Simulation summary

An O atom (bonded to 1 In and 2 Ga; 2.63 Å from the defect) at interstitial H (charge +1; as a hydroxyl; nearest metals Ga at 2.3 Å, Ga at 2.5 Å, Ga at 2.5 Å, Ga at 2.7 Å and Ga at 3.2 Å) in amorphous indium gallium oxide with an atomic In:Ga ratio of 1:5 was studied in r²SCAN (remark: not checked against measurements; a learned potential made the glass; without the cell's charged background, about 0.2 eV higher per unit of positive charge; with the core hole its sign may differ), where its initial-state O 1s core-level binding energy shift relative to the O average in the defect-free film equals -0.10 eV and its initial-state O 1s core-level shift (CLS) from the same atom's binding energy in the pristine structure equals -0.07 eV. An O atom (bonded to 1 In, 1 Ga and 1 Zn; 3.04 Å from the defect) at an O vacancy holding one H (charge -1; as H on metal; the missing O was bonded to 1 Ga and 2 Zn; nearest metals Zn at 1.2 Å, Zn at 1.8 Å, Ga at 1.9 Å, Zn at 3.3 Å and Ga at 3.8 Å) in amorphous InGaZnO4 of low density (5.53 g/cm³) was studied in r²SCAN (remark: not checked against measurements; a learned potential made the glass; it may ionize in a larger cell; metals trap two of the electrons, and in HSE06 such forms are almost never as stable as charge +1; without the cell's charged background, about 0.2 eV higher per unit of positive charge; with the core hole its sign may differ), where its initial-state O 1s core-level binding energy shift relative to the O average in the defect-free film equals -0.23 eV and its initial-state O 1s core-level shift (CLS) from the same atom's binding energy in the pristine structure equals 0.24 eV.